Computed values

According to r2SCAN with a full core hole, an O atom (neighbours Ga at 2.07 Å (which has 6 O), In at 2.11 Å (6 O), In at 2.14 Å (6 O), In at 2.42 Å (7 O); 3.67 Å from the defect) at an O vacancy (charge +2; the missing O was bonded to 2 In and 2 Ga; nearest metals In at 1.8 Å, Ga at 2.1 Å, In at 2.2 Å, Ga at 2.6 Å and Ga at 3.4 Å) in amorphous In-Ga oxide (In:Ga = 2:1) (remark: such values missed their lab check; a learned potential made the glass; includes a lasting rearrangement of the glass) has a defect-induced shift of the same atom's O K-edge onset of 0.30 eV and an O K-edge absorption centroid shift relative to the same atom without the defect of -0.13 eV.

At the r2SCAN with a full core hole level, an O atom (of a hydroxyl; neighbours In at 2.17 Å (which has 5 O), In at 2.33 Å (6 O), In at 2.34 Å (5 O); H at 0.970 Å; 0.97 Å from the defect) at interstitial H (charge +1; as a hydroxyl; nearest metals In at 2.5 Å, In at 2.5 Å, In at 2.6 Å, In at 2.7 Å and In at 3.5 Å) in a-In-Zn-O (cation ratio In:Zn = 1:2) (remark: such values missed their lab check; a learned potential made the glass; includes a lasting rearrangement of the glass) shows a defect-induced shift of the same atom's O K-edge onset of 2.20 eV and an O K-edge absorption centroid shift relative to the same atom without the defect of 0.76 eV.

At the r2SCAN with a full core hole level, an O atom (neighbours Ga at 1.89 Å (which has 4 O), Zn at 1.97 Å (4 O), Zn at 2.01 Å (4 O), In at 2.25 Å (6 O); 3.89 Å from the defect) at an O vacancy (charge +2; the missing O was bonded to 1 In, 1 Ga and 1 Zn; nearest metals Zn at 2.7 Å, Zn at 2.7 Å, Ga at 2.8 Å, In at 3.1 Å and Ga at 3.6 Å) in amorphous oxide with a metal composition of In:Ga:Zn = 2:1:2 (remark: such values missed their lab check; a learned potential made the glass; includes a lasting rearrangement of the glass) shows a defect-induced shift of the same atom's O K-edge onset of 1.02 eV and an O K-edge absorption centroid shift relative to the same atom without the defect of 0.12 eV.

At the r2SCAN with a full core hole level, an O atom (neighbours Ga at 1.84 Å (which has 4 O), Ga at 1.95 Å (3 O), Zn at 2.03 Å (4 O), Zn at 2.38 Å (5 O); 3.26 Å from the defect) at an O vacancy (charge 0; the missing O was bonded to 2 Ga and 1 Zn; nearest metals Ga at 1.5 Å, Ga at 1.5 Å, Zn at 2.3 Å, Ga at 2.9 Å and Ga at 3.3 Å) in a-Ga-Zn-O (cation ratio Ga:Zn = 2:1) (remark: such values missed their lab check; a learned potential made the glass) shows a defect-induced shift of the same atom's O K-edge onset of -0.38 eV and an O K-edge absorption centroid shift relative to the same atom without the defect of 0.10 eV.

According to r2SCAN with half a core hole, an O atom (neighbours Zn at 1.91 Å (which has 4 O), In at 2.09 Å (5 O), In at 2.10 Å (5 O); 1.72 Å from the defect) at an O vacancy (charge +2; the missing O was bonded to 3 In and 1 Zn; nearest metals Zn at 2.4 Å, In at 2.4 Å, In at 2.5 Å, In at 2.7 Å and In at 2.9 Å) in amorphous oxide with a metal composition of In:Ga:Zn = 1:3:6 (remark: such values missed their lab check; a learned potential made the glass; includes a lasting rearrangement of the glass) has a defect-induced shift of the same atom's O K-edge onset of -0.68 eV and an O K-edge absorption centroid shift relative to the same atom without the defect of 0.34 eV.

At the r2SCAN with half a core hole level, an O atom (of a hydroxyl; neighbours Zn at 2.12 Å (which has 4 O), In at 2.13 Å (5 O), In at 2.25 Å (6 O); H at 1.023 Å; 1.02 Å from the defect) at interstitial H (charge +1; as a hydroxyl; nearest metals In at 2.6 Å, In at 2.7 Å, In at 2.7 Å, Zn at 2.8 Å and In at 2.9 Å) in amorphous In-Zn oxide (In:Zn = 2:1) (remark: such values missed their lab check; a learned potential made the glass; includes a lasting rearrangement of the glass) shows a defect-induced shift of the same atom's O K-edge onset of 1.44 eV and an O K-edge absorption centroid shift relative to the same atom without the defect of 1.49 eV.

At the r2SCAN with a full core hole level, an O atom (neighbours Ga at 1.82 Å (which has 4 O), Ga at 1.94 Å (3 O), Ga at 1.96 Å (5 O); 2.8 Å from the defect) at an O vacancy (charge 0; the missing O was bonded to 3 Ga; nearest metals Ga at 1.5 Å, Ga at 1.7 Å, Ga at 2.7 Å, Zn at 3.1 Å and Zn at 3.2 Å) in a-Ga-Zn-O (cation ratio Ga:Zn = 1:1) (remark: such values missed their lab check; a learned potential made the glass) shows a defect-induced shift of the same atom's O K-edge onset of -0.54 eV and an O K-edge absorption centroid shift relative to the same atom without the defect of -0.07 eV.

At the LAK with a full core hole on r2SCAN geometries level, an O atom (neighbours Ga at 1.85 Å (which has 4 O), Ga at 1.90 Å (4 O), Zn at 1.94 Å (4 O); 2.88 Å from the defect) at an O vacancy (charge +2; the missing O was bonded to 1 Ga and 3 Zn; nearest metals Zn at 2.1 Å, Ga at 2.3 Å, Zn at 2.5 Å, Zn at 2.7 Å and Zn at 2.9 Å) in amorphous Ga-Zn oxide (Ga:Zn = 1:2) (remark: such values missed their lab check; a learned potential made the glass; includes a lasting rearrangement of the glass) shows a defect-induced shift of the same atom's O K-edge onset of 0.11 eV and an O K-edge absorption centroid shift relative to the same atom without the defect of -0.15 eV.

At the r2SCAN with a full core hole level, an O atom (of a hydroxyl; neighbours In at 2.07 Å (which has 5 O), In at 2.30 Å (6 O), In at 2.47 Å (6 O); H at 1.010 Å; 1.01 Å from the defect) at interstitial H (charge +1; as a hydroxyl; nearest metals In at 2.6 Å, Zn at 2.6 Å, In at 2.6 Å, In at 2.7 Å and In at 3.2 Å) in a-In-Zn-O (cation ratio In:Zn = 1:1) (remark: such values missed their lab check; a learned potential made the glass) shows a defect-induced shift of the same atom's O K-edge onset of 1.94 eV and an O K-edge absorption centroid shift relative to the same atom without the defect of 1.34 eV.

At the r2SCAN with half a core hole level, an O atom (neighbours Ga at 1.82 Å (which has 4 O), Ga at 1.86 Å (5 O), Ga at 2.10 Å (5 O); 2.21 Å from the defect) at an O vacancy (charge +2; the missing O was bonded to 3 Ga; nearest metals Ga at 2.0 Å, Ga at 2.0 Å, Ga at 2.3 Å, Ga at 2.8 Å and Ga at 3.0 Å) in amorphous In-Ga oxide (In:Ga = 1:5) (remark: such values missed their lab check; a learned potential made the glass) shows a defect-induced shift of the same atom's O K-edge onset of -0.69 eV and an O K-edge absorption centroid shift relative to the same atom without the defect of -0.66 eV.

At the r2SCAN with a full core hole level, an O atom (neighbours Ga at 1.87 Å (which has 4 O), Ga at 1.91 Å (3 O), Ga at 1.95 Å (5 O); 3.55 Å from the defect) at an O vacancy (charge 0; the missing O was bonded to 4 Ga; nearest metals Ga at 2.0 Å, Ga at 2.1 Å, Ga at 2.3 Å, Ga at 2.3 Å and Ga at 3.1 Å) in amorphous Ga2O3 (a-Ga2O3) (remark: such values missed their lab check; a learned potential made the glass) shows a defect-induced shift of the same atom's O K-edge onset of -1.14 eV and an O K-edge absorption centroid shift relative to the same atom without the defect of -0.07 eV.

According to r2SCAN with a full core hole, an O atom (neighbours Ga at 1.85 Å (which has 4 O), Ga at 1.86 Å (4 O), Zn at 2.00 Å (4 O); 3.36 Å from the defect) at an O vacancy (charge +2; the missing O was bonded to 2 Ga and 1 Zn; nearest metals Zn at 2.1 Å, Ga at 2.3 Å, Ga at 2.9 Å, Ga at 3.0 Å and Zn at 3.7 Å) in amorphous oxide with a metal composition of In:Ga:Zn = 1:2:1 (remark: such values missed their lab check; a learned potential made the glass) has a defect-induced shift of the same atom's O K-edge onset of -0.19 eV and an O K-edge absorption centroid shift relative to the same atom without the defect of 0.42 eV.

According to r2SCAN with a full core hole, an O atom (of a hydroxyl; neighbours In at 2.20 Å (which has 4 O), In at 2.25 Å (5 O), In at 2.34 Å (6 O); H at 0.972 Å; 0.97 Å from the defect) at interstitial H (charge +1; as a hydroxyl; nearest metals In at 2.5 Å, In at 2.6 Å, In at 2.7 Å, Zn at 2.9 Å and Ga at 3.2 Å) in low-density a-InGaZnO4 model with ρ = 4.75 g·cm⁻³ (remark: such values missed their lab check; a learned potential made the glass) has a defect-induced shift of the same atom's O K-edge onset of 2.24 eV and an O K-edge absorption centroid shift relative to the same atom without the defect of 0.80 eV.

At the r2SCAN with a full core hole level, an O atom (of a hydroxyl; neighbours Zn at 1.88 Å (which has 4 O), Zn at 1.97 Å (5 O); H at 0.972 Å; 0.97 Å from the defect) at interstitial H (charge +1; as a hydroxyl; nearest metals Zn at 2.3 Å, Zn at 2.5 Å, Zn at 2.8 Å, Ga at 3.1 Å and Zn at 3.1 Å) in amorphous oxide with a metal composition of In:Ga:Zn = 3:1:2 (remark: such values missed their lab check; a learned potential made the glass) shows a defect-induced shift of the same atom's O K-edge onset of 2.33 eV and an O K-edge absorption centroid shift relative to the same atom without the defect of 1.11 eV.

At the r2SCAN with half a core hole level, an O atom (of a hydroxyl; neighbours Zn at 1.98 Å (which has 5 O), Ga at 2.11 Å (5 O), Ga at 2.18 Å (5 O); H at 0.969 Å; 0.97 Å from the defect) at interstitial H (charge +1; as a hydroxyl; nearest metals Ga at 2.4 Å, Zn at 2.4 Å, Ga at 2.6 Å, Ga at 3.1 Å and Ga at 3.2 Å) in amorphous Ga-Zn oxide (Ga:Zn = 5:1) (remark: such values missed their lab check; a learned potential made the glass) shows a defect-induced shift of the same atom's O K-edge onset of 1.92 eV and an O K-edge absorption centroid shift relative to the same atom without the defect of 0.79 eV.

At the r2SCAN with a full core hole level, an O atom (of a hydroxyl; neighbours Ga at 1.93 Å (which has 4 O), Zn at 2.07 Å (4 O), Zn at 2.31 Å (5 O); H at 0.969 Å; 0.97 Å from the defect) at interstitial H (charge +1; as a hydroxyl; nearest metals Ga at 2.5 Å, Zn at 2.6 Å, Zn at 2.9 Å, Zn at 2.9 Å and Zn at 3.0 Å) in a-Ga-Zn-O (cation ratio Ga:Zn = 1:5) (remark: such values missed their lab check; a learned potential made the glass) shows a defect-induced shift of the same atom's O K-edge onset of 1.89 eV and an O K-edge absorption centroid shift relative to the same atom without the defect of 0.99 eV.

At the LAK with a full core hole on r2SCAN geometries level, an O atom (neighbours Ga at 1.88 Å (which has 4 O), In at 2.13 Å (5 O), In at 2.17 Å (6 O); 2.78 Å from the defect) at an O vacancy (charge +2; the missing O was bonded to 2 In, 1 Ga and 1 Zn; nearest metals In at 2.0 Å, Zn at 2.0 Å, In at 2.4 Å, Ga at 2.6 Å and Ga at 3.6 Å) in amorphous oxide with a metal composition of In:Ga:Zn = 2:3:1 (remark: such values missed their lab check; a learned potential made the glass) shows a defect-induced shift of the same atom's O K-edge onset of -0.48 eV and an O K-edge absorption centroid shift relative to the same atom without the defect of -0.13 eV.